First-principles data

The (100) face of monoclinic Au5 In2 [C2/c, no. 15] (13.1 Å slab) was studied in r²SCAN, where its WF equals 4.53 eV. The (110) face of tetragonal Ag7 Cu1 [P4/mmm, no. 123] (10.1 Å slab) was studied in vdW-DF3-opt2, where its WF equals 4.56 eV.